First-principles data

When the band of the antisymmetric deformation of CH3 bonded to C (2 modes per cell) at the reacting site after the step O-H* + SiMe3(OEt) → O-SiMe2(OEt)* + CH4 on hydroxylated α-cristobalite SiO$_{2}$(101) (single silanols, 4.9 OH/nm²) (simulation cell of 1.6 nm²) is calculated with r2SCAN+rVV10 (remark: such values missed their lab check in r2SCAN+rVV10; the product may have lower forms), the intensity-weighted centroid of the harmonic frequencies is 1477 cm^-1 and the harmonic wavenumber with deuterium substituted for hydrogen is 1061 cm^-1.